Simulation summary

| formula | symmetry | case | theory | remark | defect formation enthalpy ΔHf [eV] |
|---|---|---|---|---|---|
| Pb7S2Se3Te2 | P-1 | neutral Li interstitial, 28-atom cell, from the pure elements | PET-OMAD-S (machine-learned potential) | - | -0.80 |
| Mg2Ni3Si Laves phase | - | neutral antisite Si on the Ni sublattice, 24-atom supercell, referenced to the pure elements | SCAN | doubtful: it includes the strain energy of another functional's geometry | 0.55 |
| WCrMn4 | F-43m, #216 | neutral antisite Mn on the W sublattice, 24-atom supercell, referenced to the pure elements | r2SCAN+rVV10 | doubtful: the cells may differ in a second way, such as a distortion that only some of them made, so their differences needn't come from the stated change | -1.10 |
| Sc6Ga2O | Fm-3m | neutral Sc vacancy, 36-atom cell, from the pure elements | HSE06 hybrid DFT | doubtful: it includes the strain energy of another functional's geometry | 0.64 |
| TiMo2SiC4 | P3m1 | neutral O interstitial, 32-atom cell, from the pure elements | r2SCAN+D3(BJ)-ATM | - | -1.52 |
| LaFe3Ge2 | P63/mmc, #194 | neutral antisite La on the Fe sublattice (7-fold site), 36-atom supercell, referenced to the pure elements | HSE06 hybrid DFT | doubtful: it includes the strain energy of another functional's geometry | 2.94 |
| Ba2AuSi | R3m | neutral Si-on-Au antisite, 28-atom cell, from the pure elements | DFT (PBEsol) | - | 0.53 |
| Sc5Fe2Cu | Fmmm, #69 | neutral Fe vacancy, 32-atom supercell, referenced to the pure elements | vdW-DF-C09 | doubtful: it includes the strain energy of another functional's geometry | 0.71 |
| Nb2CrMn | Fm-3m, #225 | neutral antisite Nb on the Cr sublattice, 32-atom supercell, referenced to the pure elements | SevenNet-l3i5 (machine-learned potential) | - | 0.44 |
| Y2Ir4RhB4 | Fmmm | neutral Ir vacancy (site 2 of 2), 33-atom cell, from the pure elements | r2SCAN+SOC | doubtful: it includes the strain energy of another functional's geometry | 2.80 |
| YZr4O9 | P1, #1 | neutral O vacancy (site 9 of 9), 28-atom supercell, referenced to the pure elements | vdW-DF-cx | doubtful: it includes the strain energy of another functional's geometry | 6.30 |
| Sr2SnGe2 | P4/mbm | neutral Sn vacancy, 30-atom cell, from the pure elements | SevenNet-l3i5 (machine-learned potential) | doubtful: the cell's symmetry or starting geometry may have kept it from a lower structure | 1.01 |
| TaMo4Si3 | C2/c, #15 | neutral Si vacancy (next to 8 Mo and 2 Si), 32-atom supercell, referenced to the pure elements | HSE06 hybrid DFT | doubtful: it includes the strain energy of another functional's geometry | 2.68 |
| NbWGe2Si2 | P4mm, #99 | neutral Si vacancy (next to 1 Ge, 1 Nb, 4 Si and 4 W), 24-atom supercell, referenced to the pure elements | r2SCAN meta-GGA | - | 2.97 |
| Sc3ZrO | Pm-3m, #221 | neutral O vacancy, 35-atom supercell, referenced to the pure elements | r2SCAN meta-GGA | - | 5.56 |
| SrRh2Sn2 | P4/nmm | neutral Rh vacancy (5-fold site), 30-atom cell, from the pure elements | PET-OMat-S (machine-learned potential) | - | 1.14 |
| Mg6ZnGa | Amm2 | neutral Mg vacancy (site 2 of 4), 32-atom cell, from the pure elements | AM05 | doubtful: it includes the strain energy of another functional's geometry | 0.61 |
| In2STe2 | Fdd2, #43 | neutral In vacancy, 30-atom supercell, referenced to the pure elements | DFT (PBEsol) | - | 1.95 |
| Pd2Ag7 | P-62m, #189 | neutral Ag vacancy (13-fold site), 27-atom supercell, Ag-rich conditions | HSE06 hybrid DFT | doubtful: it includes the strain energy of another functional's geometry | 1.15 |
| Nb2Mo3S7Se3 | - | neutral antisite Nb on the Se sublattice (site 2 of 3) in a sheet, 30-atom supercell, referenced to the pure elements | PET-OMAD-S (machine-learned potential) | - | 3.36 |
| Nb2MoRu | Fm-3m | neutral N interstitial, 32-atom cell, from the pure elements | r2SCAN meta-GGA | - | -0.34 |
| Ca2Au3Zn4Al | P-4m2, #115 | neutral antisite Al on the Au sublattice (8-fold site), 30-atom supercell, referenced to the pure elements | r2SCAN+SOC | doubtful: it includes the strain energy of another functional's geometry | 0.54 |
| Pd6Au5In | Immm, #71 | neutral antisite In on the Pd sublattice (next to 6 Au, 2 In and 4 Pd), 36-atom supercell, referenced to the pure elements | r2SCAN meta-GGA | - | -0.37 |
| YPo | Fm-3m, #225 | neutral antisite Y on the Po sublattice, 32-atom supercell, Y-rich conditions | r2SCAN+SOC | doubtful: it includes the strain energy of another functional's geometry | 2.39 |
| CaCuAs | P31m, #157 | neutral antisite Cu on the As sublattice (next to 3 Ca and 6 Cu), 27-atom supercell, referenced to the pure elements | vdW-DF-C09 | doubtful: it includes the strain energy of another functional's geometry | 2.17 |
| NiCu2 | P-3m1, #164 | neutral interstitial B, 27-atom supercell, Cu-rich conditions | r2SCAN+rVV10 | - | 0.66 |
| CdHgSSe | Cm, #8 | neutral Se vacancy (next to 1 Cd and 3 Hg), 32-atom supercell, referenced to the pure elements | SevenNet-l3i5+D3(BJ) (machine-learned potential) | - | 1.55 |
| MnGe2Cl6 | C2/m, #12 | neutral interstitial H, 27-atom supercell, referenced to the pure elements | r2SCAN+rVV10 | - | 1.59 |
| PbSnS2 | P3m1, #156 | neutral S vacancy (next to 3 Pb), 36-atom supercell, referenced to the pure elements | PET-MAD-S 1.6 (machine-learned potential) | doubtful: it includes the strain energy of another functional's geometry | 2.50 |
| Hf2GaAl3 | R-3m, #166 | neutral antisite Al on the Hf sublattice, 24-atom supercell, referenced to the pure elements | DFT (PBEsol) | - | 1.77 |
| Cd3Zn3SeTe5 | P3m1, #156 | neutral antisite Te on the Zn sublattice (next to 1 Se and 3 Te), 36-atom supercell, referenced to the pure elements | DFT (PBEsol) | - | 2.31 |
| Ta2Mo3 | R-3m, #166 | neutral antisite Ta on the Mo sublattice (next to 4 Mo and 4 Ta), 35-atom supercell, Ta-rich conditions | r2SCAN meta-GGA | - | -0.28 |